{"formula": "K2YbBe2F8", "sg": "R-3m", "xc": "r2SCAN shifted to the HSE06 gap", "α at 589 nm (direct transitions only) [per μm]": 0.00, "theoretical maximum power conversion efficiency of a 0.5 μm thick solar cell from direct absorption [%]": 0.6}
{"formula": "ScIrSi", "sg": "Pnma", "xc": "r2SCAN", "modulus of rigidity [GPa]": 98.2, "E [GPa]": 249, "Poisson ratio (ν)": 0.27, "volumetric mass density [g/cm³]": 9.23, "B [GPa]": 179, "universal anisotropy factor AU": 0.28}
{"formula": "CaPd3Al", "sg": "Cm", "xc": "r2SCAN", "occupation n_4d per Pd atom": 9.5, "occupied Pd 4d band center relative to the Fermi level [eV]": -3.00, "occupation n_3p per Al atom": 2.2, "occupied Al 3p band center relative to the Fermi level [eV]": -3.22}
{"formula": "EuMoO4Cl", "sg": "P-1", "xc": "r2SCAN", "Eu local moment [μ_B]": 6.00, "Cl local moment [μ_B]": -0.11}
{"formula": "Sc4ZrSb5", "sg": "Immm", "xc": "r2SCAN+rVV10", "density of electronic states at εF [per eV per atom]": 0.25}
{"formula": "K3HoBi2Se6", "sg": "C2/m", "xc": "r2SCAN+rVV10", "occupation n_3p per K atom": 6.0, "centre of gravity of the occupied K 3p states with respect to the top of the valence band [eV]": -13.25, "occupation n_5d per Ho atom": 1.8, "occupation n_6s per Bi atom": 2.0, "centre of gravity of the occupied Bi 6s states with respect to the top of the valence band [eV]": -9.72, "occupation n_6p per Bi atom": 2.2}
{"formula": "ZnGa2Al4", "sg": "R-3m", "xc": "r2SCAN", "bare intraband plasma frequency ħω_p [eV]": 10.78, "ħω of the lowest plasmon [eV]": 14.89, "plasmonic figure of merit −ε′/ε″ at 633 nm": 2.2, "solar absorptivity of the opaque material [%]": 9, "VLT (10 nm film) [%]": 8, "energy width ΔE of the hyperbolic window [eV]": 0.00}
{"formula": "LiYF4", "sg": "I41/a", "xc": "r2SCAN", "avg. Bader charge (Li) [e]": 0.92, "avg. Bader charge (Y) [e]": 2.41, "avg. Bader charge (F) [e]": -0.83}
{"formula": "Pd2Cu5Si", "sg": "Pbam", "xc": "r2SCAN", "absorption cross section per unit volume of a small sphere in water from 400 to 700 nm [μm²/μm³]": 22, "absorption cross section per unit volume of a small sphere in water from 700 to 1350 nm [μm²/μm³]": 3.7}
{"formula": "NaLiB2N2H10", "sg": "P-1", "xc": "r2SCAN", "zz component of the Na electric-field-gradient tensor in its principal axis system [×10²¹ V/m²]": -0.46, "EFG asymmetry parameter η at the Na site": 0.88, "unsigned quadrupole coupling constant (QCC) of Na [MHz]": 1.15, "highest pure quadrupole resonance frequency of sodium [MHz]": 0.645, "zz component of the Li electric-field-gradient tensor in its principal axis system [×10²¹ V/m²]": -0.186, "EFG asymmetry parameter η at the Li site": 0.18}
{"formula": "CaMn2Sb2", "sg": "P-3m1", "xc": "r2SCAN+rVV10 shifted to the HSE06 gap", "calculated blueshift of the absorption onset from the bandgap [eV]": 1.08, "direct-transition absorption onset at α = 10 × 10⁴ cm⁻¹ [eV]": 2.30, "α at 589 nm (direct transitions only) [per μm]": 6.3, "theoretical maximum power conversion efficiency of a 0.5 μm thick solar cell from direct absorption [%]": 8.0}
{"formula": "ZrAuGe2", "sg": "P4/nmm", "xc": "r2SCAN", "calculated energy band gap [eV]": 0.00}
{"formula": "Ba4YPu3O12", "sg": "Im-3m", "xc": "HSE06", "calculated energy band gap [eV]": 1.07}
{"formula": "Ba2Eu2Sb2O", "sg": "I4/mmm", "xc": "r2SCAN+rVV10", "saturation magnetization [T]": 0.74, "spin polarization of the density of states at the Fermi level [%]": 69}
{"formula": "Y6Rh2Sn", "sg": "Immm", "xc": "r2SCAN", "CIELAB lightness": 77, "CIELAB a*": -2, "b* (CIELAB color)": 3, "metric chroma C*ab": 4}
{"formula": "SrZnOsO5", "sg": "P-1", "xc": "r2SCAN", "4d-projected local density of states at the Fermi level per eV per strontium atom": 0.039, "3d-projected local density of states at the Fermi level per eV per zinc atom": 0.032, "5d-projected local density of states at the Fermi level per eV per osmium atom": 0.95, "2p-projected local density of states at the Fermi level per eV per oxygen atom": 0.20}
{"formula": "OsSe2Cl12", "sg": "Fdd2", "xc": "r2SCAN+rVV10", "effective mass of holes in the b direction [m₀]": 4.4, "hole effective mass along the a axis [m₀]": 6.2}
{"formula": "HoPtSb", "sg": "F-43m", "xc": "r2SCAN", "remark": "4f levels left out", "calculated energy band gap [eV]": 0.39}
{"formula": "rocksalt rubidium fluoride", "sg": "Fm-3m", "xc": "r2SCAN shifted to the HSE06 gap", "static index of refraction (electronic only)": 1.43, "electronic dielectric constant": 2.05, "index of refraction at 589 nm": 1.44, "constringence": 94, "direct-transition absorption onset at α = 1 × 10⁴ cm⁻¹ [eV]": 7.79, "calculated blueshift of the absorption onset from the bandgap [eV]": 0.15, "expt.": "refractive index 1.396 (cubic, at 589 nm), electronic permittivity 1.93 (NaCl structure, 290 K)"}
{"formula": "ordered Na0.75Li0.25AgF2", "sg": "C2/m", "xc": "r2SCAN shifted to the HSE06 gap", "static index of refraction (electronic only)": 1.64, "electronic dielectric constant": 2.69, "index of refraction at 589 nm": 1.66, "static electronic birefringence": 0.029, "Δn at 589 nm": 0.029, "constringence": 35}
{"formula": "Cm2ReO5", "sg": "I4/m", "xc": "r2SCAN", "me* in the ab plane [m₀]": 2.0, "electron effective mass along the c axis [m₀]": 3.1}
{"formula": "Ba3Au2Zn", "sg": "P4/mmm", "xc": "r2SCAN", "E_form [eV atom⁻¹]": -0.55}
{"formula": "ScUS3", "sg": "Cmcm", "xc": "r2SCAN shifted to the HSE06 gap", "static index of refraction (electronic only)": 5.25, "electronic dielectric constant": 27.5, "index of refraction at 589 nm": 2.61, "static electronic birefringence": 2.785, "Δn at 589 nm": 0.369, "direct-transition absorption onset at α = 1 × 10⁴ cm⁻¹ [eV]": 0.22}
{"formula": "Pd3Au2Sn", "sg": "Cmmm", "xc": "r2SCAN", "calculated energy band gap [eV]": 0.00}